DFT results

Calculations on the gas-phase dissociative ionization e⁻ + Fe(acac)3 → Fe(acac)2 + acac⁺ (rearranged) + 2 e⁻ (acac: acetylacetonato) with ωB97M-V//ωB97X-D3(BJ) (remark: not checked against measurements) yield a thermochemical onset at 0 K of 10.36 eV. Calculations on the gas-phase ion-pair formation e⁻ + Mg(NMe2)(OH) → Mg(OH)⁻ + NMe2⁺ (rearranged) + e⁻ with ωB97M-V//ωB97X-D3(BJ) (remark: not checked against measurements) yield a thermochemical onset at 0 K of 7.46 eV. Calculations on the gas-phase ion-pair formation e⁻ + SbH2(NMe2) → SbH2⁻ + NMe2⁺ (rearranged) + e⁻ with PBE0-D3(BJ)//ωB97X-D3(BJ) (remark: not checked against measurements) yield a thermochemical onset at 0 K of 6.52 eV. With r2SCAN-D4//ωB97X-D3(BJ), we obtain for the gas-phase dissociative ionization e⁻ + YCp2(SiH3) → YCp2 + SiH3⁺ + 2 e⁻ (remark: not checked against measurements) a thermochemical onset at 0 K of 10.98 eV.